Computed values

PET-OMat-S (machine-learned potential) predicts that Li8SnO6 (space group R-3) (+2% biaxial strain in the (10-10) plane) has an energy relative to the unstrained cell of 4.203 meV/atom and a mean in-plane stress, positive in tension of 3.605 GPa.
r²SCAN+SOC predicts that KCdSb (space group P4/nmm, No. 129) ([110] axis strained uniaxially by -1.5%) has an energy relative to the unstrained cell of 0.899 meV/atom and a uniaxial stress, positive in tension of -0.603 GPa.
MACE-MPA-0 (machine-learned potential) predicts that zinc-blende InP (space group F-43m) (+1% biaxial strain in the (001) plane) has an energy relative to the unstrained cell of 1.320 meV/atom and a mean in-plane stress, positive in tension of 0.786 GPa.
rigid-ion Morse (force field) predicts that MgZn3O4 (space group P3m1) (+2.4% biaxial strain in the (0001) plane, other dimensions held) has an energy relative to the unstrained cell of 13.19 meV/atom and a mean in-plane stress, positive in tension of 7.062 GPa.
MACE-MPA-0 (machine-learned potential) predicts that Ca2Mg2OF6 (space group Pmmn, No. 59) (-1% (001) biaxial strain) has an energy relative to the unstrained cell of 1.213 meV/atom and a mean in-plane stress, positive in tension of -1.521 GPa.
SevenNet-0 (machine-learned potential) gives CoPt3GeSi3 (space group Pm) (+1% biaxial strain in the (010) plane) an energy relative to the unstrained cell of 0.883 meV/atom and a mean in-plane stress, positive in tension of 0.930 GPa.
DFT (r2SCAN) predicts that NiAs-type BaO (space group P6_3/mmc, No. 194) (+1% (0001) biaxial strain) has an energy relative to the unstrained cell of 2.094 meV/atom and a mean in-plane stress, positive in tension of 1.610 GPa.
DFT-LDA gives SiGe (space group Cm, No. 8) ([100] axis strained uniaxially by +3%) an energy relative to the unstrained cell of 7.989 meV/atom and a uniaxial stress, positive in tension of 4.112 GPa.
PET-MAD-S 1.6 (machine-learned potential) gives In2S2Se (space group Cc, No. 9) (-1.5% (001) biaxial strain) an energy relative to the unstrained cell of 4.720 meV/atom and a mean in-plane stress, positive in tension of -2.166 GPa.
PET-OMat-S (machine-learned potential) gives Sc4In2AlN7 (space group R3m, No. 160) ([0001] axis strained uniaxially by +1.5%) an energy relative to the unstrained cell of 2.763 meV/atom and a uniaxial stress, positive in tension of 5.158 GPa.
SevenNet-0 (machine-learned potential) predicts that NbTaMo2 (space group Fm-3m, No. 225) (-3% (001) biaxial strain, out-of-plane dimension fixed) has an energy relative to the unstrained cell of 50.15 meV/atom and a mean in-plane stress, positive in tension of -16.94 GPa.
DFT (PBE) gives cubic diamond (C) ([001] axis strained uniaxially by -2%) an energy relative to the unstrained cell of 7.682 meV/atom and a uniaxial stress, positive in tension of -20.78 GPa.
rigid-ion Morse (force field) predicts that MgZnO2 (space group R3m) (-1.2% uniaxial strain along [11-20]) has an energy relative to the unstrained cell of 0.503 meV/atom and a uniaxial stress, positive in tension of -1.163 GPa.
DFT (PBE) gives a two-dimensional structure of YLuCl6 (+0.75% in-plane biaxial strain) an energy relative to the unstrained cell of 0.038 meV/atom and a mean in-plane stress, positive in tension of 0.200 N/m.
PET-MAD-S 1.6 (machine-learned potential) gives PbBaZr2O6 (space group P4/mmm, No. 123) ([100] axis strained uniaxially by +1%) an energy relative to the unstrained cell of 1.218 meV/atom and a uniaxial stress, positive in tension of 2.647 GPa.
MEAM (force field) predicts that Pt5Al3 (space group Pbam, No. 55) (-2.4% (001) biaxial strain) has an energy relative to the unstrained cell of 16.55 meV/atom and a mean in-plane stress, positive in tension of -8.121 GPa.